Formula, Symmetry, Case, Functional, Remark, Result
H-covered Ge(001)-2×1, -, "reaction SiH2(g) + H* → SiH3* (insertion in a surface bond) at a surface Ge atom, 2.56 nm² cell", RPBE//r2SCAN+rVV10, not checked against measurements; a structure isn't fully relaxed, reaction energy (from the separated reactants to the product) -2.60 eV
organosilicate glass (SiCOH) with 25% of its bridges as Si-CH2-Si (Si32C16O48H32 model), -, "one NH3 molecule, passing through a ring of 8 Si, 3 C and 5 O at one cell's bottleneck, centered 2.3 Å from the nearest atom of the glass before gas insertion, closest approach H to H 1.88 Å", PBE0-D3(BJ) on r2SCAN+rVV10 geometries, not checked against measurements; the glass is a bond-switching model, "barrier to permeation (highest point of the easiest path through the glass, relative to the free gas) 0.16 eV; barrier to diffusion (highest point of the easiest path through the glass, relative to the lowest site) 0.62 eV"
aqueous oxidation of the Si-Si bond of Si(OSiH3)(SiH3)2-SiH3 (a cluster model of silicon under its native oxide) by peracetic acid, -, "microsolvated by 3 additional H2O, c(etchant) = 1 mol/L, oxidation in multiple steps", PBE0-D3(BJ)/SMD//B3LYP-D4, this method missed its lab check, "Gibbs energy barrier at 25 °C (largest rise from the reactants or any minimum reached first) 88.6 kJ/mol; log10 of the Eyring rate per bond in s⁻¹ (25 °C, 1 mol/L of etchant) -2.7"
Ru(EtCp)2 adsorbed on Ru(10-11), -, -, rev-vdW-DF2, this method missed its lab check, "adsorption energy (negative if bound) -1.66 eV; formation energy (against Ru(s), CH4(g) and H2(g)) 12.46 eV"
interstitial H near the interface of amorphous Al2O3 on amorphous InGa3Zn2O8, -, "0.6 Å into the amorphous InGa3Zn2O8 from interface 1, bonded to 1 O at charge +1, bonded to 1 Zn at charge -1", DFT-r2SCAN, one site in one model; one charge is only metastable; the same calculation in HSE06 missed its lab check, transition level above valence band of amorphous InGa3Zn2O8 (+1/0) 4.22 eV
amorphous SiO2 with 4.1 OH per nm², -, "reaction O-SiH2I* + H2O → O-SiH2(OH)* + HI (co-reactant's ligand exchange; following O-H* + SiH2I2 → O-SiH2I* + HI; the grafted Si is bonded to one O of the surface), 1.45 nm² cell", transition-state theory on rev-vdW-DF2//r2SCAN+rVV10, r2SCAN+rVV10 missed its lab check on barriers; one patch of a glass that a learned potential made, "log10 of the rate constant of crossing the barrier in s⁻¹ (from the adsorbed state, 300 °C) 5.4; log10 of the rate constant of crossing the barrier in s⁻¹ (from the adsorbed state, 400 °C) 6.2"
"surface reaction N2(ads) → 2 N(ads) on N-precovered tetragonal MoSi2(112) (Si termination, 9.7 N/nm²)", -, A = 1.24 nm², rev-vdW-DF2, this method missed its lab check on clean surfaces' barriers; the surface itself rearranges; the layer has a lower arrangement that the search missed; may include a further rebuilding of the surface, activation barrier from the adsorbed reactant 0.84 eV
Si, Fd-3m, "ordered alloy with In on 1 of 16 Si sites, neutral Si15In cell of symmetry F-43m, in tension along [111], other stresses relaxed", DFT-r2SCAN, -, "transverse strain (along [1-10], at 15% tensile strain) -2.2 %; transverse strain (along [1-10], at 17.5% tensile strain) -2.5 %; transverse strain (along [1-10], at 18.8% tensile strain) -2.7 %; transverse strain (along [1-10], at 20% tensile strain) -3.1 %"
Al(CH3)Cl2 on W(110), -, -, rev-vdW-DF2, "some starts fell apart, so it may be short-lived", shortest bond from adsorbate Al to surface W 2.71 Å; shortest bond from adsorbate Cl to surface W 2.55 Å; Al-C bond length within the adsorbate 1.96 Å; C-H bond length within the adsorbate 1.10 Å; Al-Cl bond length within the adsorbate 2.31 Å
otherwise bare Ge(001)-(2×1), -, "reaction H* + H* → H2(g) (recombinative desorption) at the two atoms of one dimer (Ge-H and Sn-H), surface supercell of 2.56 nm²", HSE06-D3(BJ)//r2SCAN+rVV10, not checked against measurements; the surface rearranged as it relaxed, "reaction energy (to the separated products) 0.84 eV; reaction energy (to the adsorbed products, before desorption) 0.74 eV; desorption energy of the gaseous product 0.10 eV"
zinc-blende InP, F-43m, "Ge migration by the interstitial mechanism, path: the lowest for long-range travel, charge +2", DFT-r2SCAN, this method missed its lab check, lowest principal value of the saddle's elastic dipole less the ground state's orientation average (positive if it expands the crystal) -3.4 eV; middle principal value of the saddle's elastic dipole less the ground state's orientation average (positive if it expands the crystal) 3.8 eV; highest principal value of the saddle's elastic dipole less the ground state's orientation average (positive if it expands the crystal) 3.8 eV
"thermal atomic layer deposition of Rh on Rh(211) using [RhCl(CO)2]2, O2 and H2, pulsed in that order", -, "doses: 10 Pa for 2 s then 100 Pa for 10 s then 100 Pa for 10 s, with 5 s purges", a mean-field microkinetic model on optB88-vdW//rev-vdW-DF2 (worse than guessing on published processes), "this model missed its lab check; every site acts as a step edge in the model; the model has no sink for the precursor's carbon, so any that stays limits growth; unlimited, CVD-like growth from an endless supply of gas", net Rh growth per cycle (300 °C) 170 atoms/nm²; net Rh growth per cycle (400 °C) 5800 atoms/nm²
zirconium nitride, Fm-3m, "tantalum dopant on a zirconium site (Ta(Zr)), chemical potentials bounded by the elemental phases or spontaneous vacancy formation, competing compounds not considered", optB86b-vdW on r2SCAN geometries, not checked against measurements, "solution energy (Zr-rich, Ta from bulk Ta) 1.37 eV; solution energy (N-rich, Ta from bulk Ta) -1.45 eV"
amorphous 3:1:2 indium-gallium-zinc oxide, -, "In atom (bonded to 6 O at 2.08 to 2.36 Å), no defects, quench #7", DFT-r2SCAN, "such values missed their lab check, which had only other elements; a learned potential made the glass; the sign means little, as η is near 1", quadrupole coupling C_Q of ¹¹⁵In -282 MHz; field-gradient asymmetry η 0.95
adlayer of HfCp on Hf/N-terminated HfN(100), -, A = 1.03 nm², rev-vdW-DF2, -, work function (1.0 per nm²) 3.46 eV; mean Bader charge per adsorbate (1.0 per nm²) 0.23 e; work function (3.9 per nm²) 3.34 eV; mean Bader charge per adsorbate (3.9 per nm²) 0.14 e
one gold atom on free-standing monolayer 1H-WSe2 with a vacancy of one tungsten and all its six selenium neighbours, -, where the adatom comes to rest, r2SCAN+rVV10, this method missed its lab check, distance from the sheet's mid-plane 0.00 Å
reaction of [Cd(H2O)7]²⁺ with NO3⁻ in water to give [Cd(NO3)(H2O)5]⁺ and 2 H2O, -, "ligand, in any protonation state: nitrate", LC-ωPBE-D3(BJ)/SMD//B3LYP-D4 with no outer waters, the same calculation in ωB97M-V/SMD missed its lab check; the method's mean absolute error on like measurements is 8.8 log units, log10 of the binding constant at 25 °C 3.9
gas-phase dissociative electron attachment e⁻ + CH2NHMe → NHMe + CH2⁻, -, parent molecule: methylaminomethyl radical, ωB97M-V//ωB97X-D3(BJ), not checked against measurements, thermochemical threshold energy at 0 K 3.62 eV
gaseous MoCl2(CO)3⁻, -, anion of: tricarbonyldichloromolybdenum, ωB97M-V//ωB97X-D3(BJ), -, ground-state spin multiplicity 2
amorphous 1:1:2 indium-gallium-zinc oxide, -, "In atom (neighbours O at 2.07, 2.13, 2.14, 2.18 and 2.21 Å; nearest metal In at 3.05 Å; 4.52 Å from the defect) at an O vacancy (charge +1; the missing O was bonded to 2 In and 2 Zn; nearest metals Zn at 2.0 Å, In at 2.1 Å, In at 2.3 Å, Zn at 2.4 Å and In at 3.2 Å)", LAK on r2SCAN geometries, not checked against measurements; a learned potential made the glass; the isotropic part lacks core polarization; this form is never the stable one in HSE06, isotropic ¹¹⁵In hyperfine coupling 88.0 MHz; principal ¹¹⁵In hyperfine value (smallest in size) 86.0 MHz; principal ¹¹⁵In hyperfine value (middle in size) 86.0 MHz; principal ¹¹⁵In hyperfine value (largest in size) 92.0 MHz
ordered Hf0.5Zr0.5O2, Pc, "manganese dopant on a hafnium site (Mn(Hf)), spin state with total moment 4 μB for defect charge -1 and 5 μB for defect charge -2", HISS, "the host also self-traps holes; from an extrapolated curve; such barriers missed their lab check, and real ones can be far lower", classical capture barrier from the configuration-coordinate curves (hole capture at charge -2) 0.52 eV
hydrogen interstitial (H_i) in a-In-Ga-Zn-O with In:Ga:Zn = 3:2:1, -, -, DD-PBE0, a learned potential made the glass; not checked against measurements, "standard deviation over sites of the lowest single-hop barrier (charge +1, the proton moves to another O) 0.29 eV"
β-silicon nitride, -, "hydrogen–phosphorus complex (H(i)–P(Si)), net magnetization 0 μB (q = +2), 1 μB (q = +1), metastable geometry for q = +2", DFT-r2SCAN, "a lower electronic state was found; it has rearranged away from the named sites; one charge is never the lowest (negative U); the pair isn't bound at some charges; the carrier changes its orbital on the way; one vibration describes it poorly; from an extrapolated curve; such barriers missed their lab check, and real ones can be far lower", classical capture barrier from the configuration-coordinate curves (electron capture at charge +2) 0.01 eV; Marcus capture barrier (electron capture at charge +2) 0.04 eV; Marcus capture barrier (hole capture at charge +1) 0.06 eV
amorphous InGaZnO4 of low density (5.53 g/cm³), -, "Zn atom (with a share of the trapped electrons; neighbours O at 1.96, 2.06 and 2.12 Å; nearest metal Ga at 2.55 Å; 1.65 Å from the defect) at an O vacancy (charge 0; the missing O was bonded to 2 In, 1 Ga and 1 Zn; nearest metals Ga at 1.4 Å, Zn at 1.6 Å, In at 2.5 Å, In at 2.9 Å and Ga at 3.1 Å)", DFT-r2SCAN, such values missed their lab check; a learned potential made the glass, quadrupole coupling C_Q of ⁶⁷Zn 18.3 MHz; field-gradient asymmetry η 0.70